According to r2SCAN meta-GGA, Ag2 Cl6 Na1 Sc1 (R3) (+1.5% equibiaxial strain in (0001), other strain components zero) has a strain energy of 2.574 meV/atom and an average in-plane stress (tensile positive) of 1.111 GPa.

At the PBEsol+U level, MgVO3 (Cmcm) (+1.6% biaxial strain in the (100) plane, other dimensions held) shows a maximum local spin moment of 1.045 μ_B.